Q: What does r²SCAN molecular dynamics give for one impact of a neutral 4 eV Xe atom on bare (111) face of Pt (projectile launched 45° from the normal, aimed to miss one top-layer platinum atom by 0.97 Å and another by 1.34 Å, 0 K substrate, depths taken from the highest host atom, negative above it) (remark: one trajectory, not a mean)?
A: The distance from the projectile to its nearest atom (at 166.8 fs) is 2.40 Å, the distance from the projectile to its nearest atom (at 172.8 fs) is 2.41 Å, the distance from the projectile to its nearest atom (at 244.8 fs) is 3.25 Å, the distance from the projectile to its nearest atom (at 280.8 fs) is 3.55 Å, the distance from the projectile to its nearest atom (at 316.8 fs) is 3.83 Å and the distance from the projectile to its nearest atom (at 388.8 fs) is 4.68 Å.

Task: estimate the RPBE//rev-vdW-DF2 result for the reaction of adsorbed IrCl3 with adsorbed BH2 to form adsorbed IrCl2 and BH2Cl on Ir(111) (remark: only an estimate, as no saddle converged; further bonds break past the saddle).
Answer: activation barrier from the separately adsorbed reactants 0.72 eV

Task: estimate the RPBE//rev-vdW-DF2 result for the reaction CNH2* → CNH* + H* on Si-terminated Mo3Si(110).
Answer: activation barrier from the adsorbed reactant 1.13 eV

Task: estimate the RPBE//rev-vdW-DF2 result for the reaction Si2H6* + I* → SiH3SiH2* + HI* on Si-terminated TiSi(210) (axes b < c < a) (remark: not checked against measurements; an adsorbate has partly split).
Answer: reaction energy (each species adsorbed separately) 0.72 eV

Q: What does transition-state theory on r²SCAN+rVV10 give for the reaction MoCl5 → MoCl4* + Cl* at a full inhibitor layer of ethanethiol (bound by EtSH → C2H5S* + ½ H2; 5.9 per nm²), less one molecule per cell, on bare Mo(110) (1.54 nm² cell, gas at 10 Pa) (remark: not checked against measurements; an unconfirmed saddle; the inhibitors move aside, over an unknown barrier; with estimated vibrations)?
A: The Arrhenius activation energy of the reaction from the adsorbed state (400 °C) is 0.18 eV, the log10 of the prefactor of the reaction from the adsorbed state in s⁻¹ (400 °C) is 13.2, the log10 of the rate constant of the reaction from the adsorbed state in s⁻¹ (400 °C) is 11.9, the log10 of the reverse rate constant in s⁻¹ (400 °C) is 10.8 and the log10 of the forward rate per site in s⁻¹, ignoring the reverse reaction (400 °C) is 4.1.

Q: What does B2GP-PLYP-D3(BJ)//ωB97X-D3(BJ) give for the gas-phase dissociative electron attachment e⁻ + Zn(NMe2)2 → Zn(NMe2) + NMe2⁻ (remark: not checked against measurements)?
A: The thermochemical threshold energy at 0 K is 2.52 eV.

Q: What does ωB97M-V without VV10//ωB97X-D3(BJ) give for gaseous Fe(CO)3(OH2) (name: aquatricarbonyliron) (remark: not checked against measurements)?
A: The mean static electronic polarizability is 13.0 Å³.

Q: What does ωB97M-V//ωB97X-D3(BJ) give for the gas-phase dissociation SiH(OEt)2 → Si(OEt)2 + H (remark: not checked against measurements)?
A: The bond dissociation energy at 0 K is 1.56 eV.

Task: estimate the HSE06 result for the F(i) defect in α-Al2O3 in R-3c (defect charge of -1).
Answer: on-site force constant of F (softest direction) 14.6 eV/Å², on-site force constant of F (intermediate direction) 14.6 eV/Å² and on-site force constant of F (stiffest direction) 28.7 eV/Å²

Q: What does LAK on r²SCAN geometries give for ZnO (space group P6_3mc) doped with 8.8×10²⁰ cm⁻³ of F replacing 2.08% of the O atoms (periodic charge-neutral doping, pristine r2SCAN lattice constants, SOC not included) (remark: not checked against measurements)?
A: The shift of the valence band edge on doping (aligned at the host's cores) is -0.019 eV, the spectral weight kept by the valence band edge is 94 %, the share of the valence band edge on F is 0.1 %, the shift of the conduction band edge on doping (aligned at the host's cores) is -0.059 eV, the spectral weight kept by the conduction band edge is 99 % and the share of the conduction band edge on F is 0.5 %.

Q: What does r²SCAN give for a Zn atom (bonded to 4 O; 3.70 Å from the defect) at an O vacancy (charge +2; the missing O was bonded to 1 In, 1 Ga and 2 Zn; nearest metals In at 2.3 Å, Zn at 2.4 Å, Zn at 2.5 Å, Ga at 3.1 Å and Zn at 3.2 Å) in amorphous multicomponent oxide with In, Ga and Zn cations in a mole ratio of 4:1:1 (remark: not checked against measurements; a learned potential made the glass; includes a lasting rearrangement of the glass; without the cell's charged background, about 0.2 eV higher per unit of positive charge; with the core hole its sign may differ)?
A: The initial-state Zn 1s binding-energy shift (relative to its element's mean in the defect-free film) is -0.41 eV and the initial-state Zn 1s binding-energy shift (relative to the same atom without the defect) is -0.14 eV.

Q: What does ωB97M-V//ωB97X-D3(BJ) give for the gas-phase dissociative electron attachment e⁻ + MoCl3(PMe3) → MoCl3⁻ + PMe3 (remark: not checked against measurements; a ground state's spin is unsure)?
A: The thermochemical threshold energy at 0 K is -1.07 eV.

Q: What does HISS give for the Ni(Ge) defect in diamond-cubic Ge (total magnetic moment 2 μB for q = 0 and 1 μB for q = -1) (remark: the spin is unsure; from an extrapolated curve; such barriers missed their lab check, and real ones can be far lower)?
A: The Marcus capture barrier (electron capture at charge 0) is 1.65 eV, the classical capture barrier from the configuration-coordinate curves (hole capture at charge -1) is 0.00 eV and the Marcus capture barrier (hole capture at charge -1) is 0.00 eV.

Q: What does PW6B95-D3(BJ)//ωB97X-D3(BJ) give for the reactant complex of the gas-phase reaction HfCpCl3 + cyclo[NHSiH2NHSiH2] → Hf(cyclo[NSiH2NHSiH2])Cl3 + CpH (singlet; second reactant: a molecular model of a silazane ring of two Si; surface modeled: silicon nitride) (remark: not checked against measurements; a structure keeps a stray imaginary mode)?
A: The enthalpy at 298 K relative to the separated reactants is -56.4 kJ/mol.

Task: estimate the rev-vdW-DF2//r²SCAN+rVV10 result for the reaction [C4H10N]* + Ru(EtCp)2 → EtCp* + [C4H10N]Ru(EtCp) (Ru(EtCp)2 = bis(ethylcyclopentadienyl)ruthenium) at a full inhibitor layer of butylamine (bound by BuNH2 → C4H10N* + ½ H2; 6.1 per nm²), less one molecule per cell, on bare Cu(111) slab (lateral cell area: 1.48 nm²) (remark: not checked against measurements; a higher saddle may lie on the way; an inhibitor lifts off the surface, over an unknown barrier; from a constrained structure, not a true saddle; includes a rearrangement of the surface; the reference layer relaxed to a lower form; the top may be a constrained point on the way into the layer).
Answer: transition-state energy (relative to the separated reactants) 2.17 eV and activation barrier (from the adsorbed state) 2.84 eV

Q: What does CCSD(T)//ωB97X-D3(BJ) give for the gas-phase dissociative electron attachment e⁻ + SiHCl2 → SiCl2 + H⁻ (remark: not checked against measurements)?
A: The thermochemical threshold energy at 0 K is 1.26 eV.

Task: estimate the r²SCAN result for an O atom (bonded to 3 Ga; 2.60 Å from the defect) at interstitial H (charge -1; as a hydroxyl; nearest metals Ga at 2.5 Å, Ga at 2.6 Å, Zn at 2.6 Å, Ga at 2.8 Å and Zn at 2.9 Å) in InGaZnO4 quenched into the amorphous state at 270 K ps⁻¹ (remark: not checked against measurements; a learned potential made the glass; it may ionize in a larger cell; metals trap two of the electrons, and in HSE06 such forms are almost never as stable as charge +1; without the cell's charged background, about 0.2 eV higher per unit of positive charge; with the core hole its sign may differ).
Answer: initial-state O 1s binding-energy shift (relative to its element's mean in the defect-free film) 0.47 eV and initial-state O 1s binding-energy shift (relative to the same atom without the defect) 0.18 eV

Q: What does RPBE give for the jump of one solute V atom into a neighboring W vacancy in W in Im-3m (2.74 Å jump with fractional vector 0.5, 0.5, 0.5) (remark: not checked against measurements)?
A: The energy barrier is 1.40 eV.

Q: What does PBEsol ΔSCF on r²SCAN+rVV10 geometries give for an N atom (in H6HfN3; bonded to 2 H and Hf; accepting an H bond from N; one of 3 alike) of the adsorbed product of the step N-Hf(NH2)2(NEtMe)* + NH3 → N-Hf(NH2)3* + HNEtMe (earlier: Hf(NEtMe)4 binds at N-H and loses NEtMe as HNEtMe, then NH3 replaces the grafted group's NEtMe with NH2, releasing HNEtMe (twice)) on β-Si3N4(0001) (6.0 NH2/nm², 6.0 NH/nm²) (surface coverage 0.67 nm⁻²) (remark: its lab check passed, but had no case like this; the product may have lower forms)?
A: The core-level N 1s binding energy (from the vacuum level of the adsorbate-free surface, calibrated to one measured line) is 401.37 eV and the core-level N 1s binding-energy shift (relative to the substrate's own line) is 0.82 eV.

Task: estimate the r²SCAN+rVV10 result for the etch step *YF3 + HCl(g) → *YF3-Cl + H (on 1 O) (HCl splitting its H-Cl bond) on fluorinated (111) facet of bixbyite Y2O3 carrying 9.3 F per square nanometre (lateral cell area of 1.94 nm²) (remark: not checked against measurements; no saddle was found; the surface has many forms, and lower ones may exist).
Answer: activation barrier (from the start of the path) 0.00 eV

Task: estimate the PBEsol on HSE06 geometries result for B on Si's site next to a vacancy of O in Si2N2O in Cmc21 (charge 0, spin 1/2, about C1 symmetry, nucleus: N with 3 Si at 1.71 to 1.74 Å, 1.74 Å from the atom with the most spin).
Answer: isotropic ¹⁴N hyperfine coupling a 30.5 MHz, axial ¹⁴N hyperfine coupling b (A∥ = a + 2b) 3.22 MHz, quadrupole coupling eQVzz/h of ¹⁴N -2.09 MHz and net spin on the atom (in its Voronoi cell) 0.070 electrons

Task: estimate the ωB97M-V//ωB97X-D3(BJ) result for the gas-phase dissociation ScI2(OH)⁺ (rearranged) → ScI2⁺ + OH (remark: not checked against measurements).
Answer: dissociation energy at 0 K 3.60 eV

Task: estimate the r²SCAN on HSE06 geometries result for the V(Hf) defect in monoclinic HfO2 (charge -1, spin 1/2, about C1 symmetry, nucleus: O with 3 Hf at 2.06 to 2.09 Å, 2.89 Å from the atom with the most spin) (remark: the state is in doubt).
Answer: quadrupole coupling eQVzz/h of ¹⁷O 0.79 MHz and net spin on the atom (in its Voronoi cell) 0.017 electrons

Q: What does RPBE give for the Li-Pt-Ga compound LiPtGa2 in Fm-3m (remark: not checked against measurements)?
A: The product ρλ of resistivity and mean free path (constant mean free path) is 11.4 ×10⁻¹⁶ Ω m².

Q: What does B3LYP-D4/C-PCM with no outer waters give for [Cu(C2H3N)(H2O)5]²⁺(aq) (octahedral, doublet, ligand bound by 1 N; ligand, in any protonation state: acetonitrile)?
A: The highest harmonic wavenumber is 3841 cm-1.

Q: What does r²SCAN+rVV10 give for SiH3(NMe2) adsorbed on fluorinated rutile SnO2(110), with 4.7 terminal F and 4.7 bridging F per nm² (molecular adsorption, coverage 0.78 nm⁻²) (remark: the gap nearly closes, so it's sensitive to the cell and method; at best metastable, as a reacted form is lower in r2SCAN+rVV10)?
A: The net Bader charge on the adsorbate is 0.71 e, the vacuum level shift on adsorption is -2.34 eV and the magnitude of the adsorbate's Hirshfeld spin moment is 0.70 μB.

Q: What does HSE06 give for a V(Si)-V(C) pair in 3C-SiC (3C polytype, charge 0, spin 1, about C3v symmetry, nucleus: Si with 4 C at 1.83 to 1.91 Å, 1.83 Å from the atom with the most spin, mean of 3 alike) (remark: the isotropic part lacks core polarization)?
A: The isotropic ²⁹Si hyperfine coupling a is 12.5 MHz and the axial ²⁹Si hyperfine coupling b (A∥ = a + 2b) is 0.14 MHz.

Q: What does rev-vdW-DF2 give for I scission step SiIOC(CH3)(CHC(CH3)(O))* → SiOC(CH3)(CHC(CH3)(O))* + I* on the Si termination of CoSi2(111) (remark: this method missed its lab check)?
A: The activation barrier from the adsorbed reactant is 0.60 eV.

Q: What does PBEsol + defect scattering theory give for the Re(Cu) defect in Cu-Al compound CuAl2 in I4/mcm (remark: not checked against measurements)?
A: The residual resistivity in the dilute limit (averaged over directions) is 13.9 μΩ cm per at.%.

Q: What does ωB97M-V without VV10//ωB97X-D3(BJ) give for gaseous YH2(OH) (name: dihydrido(hydroxo)yttrium)?
A: The dipole moment is 2.34 D.

Q: What does rev-vdW-DF2 give for the band of the antisymmetric B-H stretch of BH2 bonded to Si (one mode per cell) at the reacting site after the step BH3(g) → BH2* + H* (at two bonded surface atoms (bare Si and bare Si)) on Si(110) slab with H atoms on the remaining surface sites (lateral cell size 1.3 nm²) (remark: the product may have lower forms)?
A: The harmonic wavenumber is 2603 cm-1.

Q: What does transition-state theory on optB88-vdW//r²SCAN+rVV10 give for the reaction O-H* + HfCl4 → O-HfCl3* + HCl at a full inhibitor layer of CF3COOH (bound by CF3COOH + OH* → C2O2F3* + H2O; 3.4 per nm²), less one molecule per cell, on amorphous SiO2 with 4.1 OH per nm² (1.45 nm² cell, gas at 10 Pa) (remark: not checked against measurements; one patch of a glass that a learned potential made; the slab has a lower form; with estimated vibrations)?
A: The Arrhenius activation energy of the reaction from the adsorbed state (250 °C) is 0.47 eV, the log10 of the rate constant of the reaction from the adsorbed state in s⁻¹ (250 °C) is 8.6, the log10 of the reverse rate constant in s⁻¹ (250 °C) is 12.0 and the log10 of the reaction probability per collision (250 °C) is -0.7.